Calculated properties

Calculations on a random alloy of Ba0.214Sr1.786In2O5 [Ima2] with DFT-HSE06 yield a calculated band gap of 2.30 eV.
With DFT-r2SCAN, we obtain for a (20-1)-oriented surface of Ag2Al2SSe3 [C2, no. 5] (Se termination above Al, from the bulk band edges) an electron affinity of 4.20 eV.
Calculations on a neutral vacancy on the W sublattice in Al4W [Cm, no. 8] (W-rich growth, Wyckoff site 4b at x = 0.16, y = 0.36, z = 0.66) with DFT-r2SCAN yield a defect formation energy of 2.18 eV.
Calculations on a (021)-oriented surface of Fe4Mg3O24V6 [P-1, no. 2] (half a plane of O termination above O, O, O, O, half a plane of O and O) with r2SCAN+U yield a filled surface states above valence top of 0.37 eV and a tensile surface stress averaged over directions of 1.3 N/m.